First-principles data

Compound; Symmetry; Case; Method; Remark; Log10 of the solubility in I atoms per host atom (100 °C); Log10 of the solubility in I atoms per host atom (400 °C); Log10 of the solubility in I atoms per host atom (800 °C)
CuAl2 (copper dialuminide); #140; I at an interstitial site (I_i), p(HI) = p(H2) = 1 bar, assuming no compound formation; PBEsol on rescaled r2SCAN geometries; "not checked against measurements; the small cell strains the interstitial, raising its energy"; -59.4; -35.0; -23.6
Rh (rhodium metal); #225; I at an interstitial site (I_i), p(HI) = p(H2) = 1 bar, assuming no compound formation; r²SCAN; "not checked against measurements; the small cell strains the interstitial, raising its energy"; -120.0; -68.7; -44.8